Simulation summary

Al₃BiAs₂O₁₂ (C2); r²SCAN; calculated bandgap energy: 2.5 eV
Al4N3P (P-6m2); rev-vdW-DF2; calculated bandgap energy: 1.0 eV